{"compound": "V3CrMn2", "space_group": "P4/mmm", "method": "r2SCAN", "closest V–Cr contact distance [angstrom]": 2.55, "closest V–Mn contact distance [angstrom]": 2.55}
{"compound": "orthorhombic HfNi5P4", "space_group": "Immm", "method": "r2SCAN", "closest Ni–P contact distance [angstrom]": 2.19, "closest Hf–P contact distance [angstrom]": 2.65}
{"compound": "V4Ru5Ga", "space_group": "P4/mmm", "method": "r2SCAN", "closest V–Ru contact distance [angstrom]": 2.54, "closest Ru–Ga contact distance [angstrom]": 2.62}
{"compound": "monoclinic CsAlThTe4", "space_group": "P21/m", "method": "r2SCAN+rVV10", "closest Al–Te contact distance [angstrom]": 2.57, "closest Th–Te contact distance [angstrom]": 3.12, "closest Cs–Te contact distance [angstrom]": 3.66}
{"compound": "monoclinic Rb3USn2S6", "space_group": "C2/m", "method": "r2SCAN+rVV10", "closest U–S contact distance [angstrom]": 2.65, "closest Sn–S contact distance [angstrom]": 2.89, "closest Rb–S contact distance [angstrom]": 3.26}
{"compound": "orthorhombic Mg6Pt2Sn", "space_group": "Immm", "method": "r2SCAN", "closest Mg–Pt contact distance [angstrom]": 2.62, "closest Pt–Sn contact distance [angstrom]": 2.68, "closest Mg–Sn contact distance [angstrom]": 3.04}
{"compound": "tetragonal FePdTeO6", "space_group": "P42nm", "method": "r2SCAN+U", "closest Te–O contact distance [angstrom]": 1.94, "closest Fe–O contact distance [angstrom]": 2.00, "closest Pd–O contact distance [angstrom]": 2.06}
{"compound": "cubic Ca3NTe", "space_group": "Pm-3m", "method": "r2SCAN", "closest Ca–N contact distance [angstrom]": 2.42, "closest Ca–Te contact distance [angstrom]": 3.43}
{"compound": "hexagonal HfTiAs2", "space_group": "P63mc", "method": "r2SCAN", "closest Ti–As contact distance [angstrom]": 2.54, "closest Hf–As contact distance [angstrom]": 2.65}
{"compound": "rhombohedral Sr2LaZn9", "space_group": "R-3m", "method": "r2SCAN", "closest Zn–Zn contact distance [angstrom]": 2.61, "closest La–Zn contact distance [angstrom]": 3.23, "closest Sr–Zn contact distance [angstrom]": 3.27}
{"compound": "cubic SrCaZnIn", "space_group": "F-43m", "method": "r2SCAN", "closest Ca–Zn contact distance [angstrom]": 3.36, "closest Sr–In contact distance [angstrom]": 3.36, "closest Sr–Zn contact distance [angstrom]": 3.36}
{"compound": "orthorhombic RbOH·H2O", "space_group": "Cmc21", "method": "r2SCAN", "closest O–H contact distance [angstrom]": 0.97, "closest Rb–O contact distance [angstrom]": 2.93}